Calculated properties

According to r2SCAN+D3(BJ), ZrMo3S5Te3 (P3m1) has a density of states within about 0.4 eV of the Fermi energy of 0.203 states/eV per atom, a spin polarization ratio near the Fermi energy of 24.24 % and a highest spin moment of any atom of 0.340 μ_B.
According to HISS, the (110) surface plane of Ir3Rh5 (P4/mmm) (7.6 Å thick) has a WF of 5.50 eV.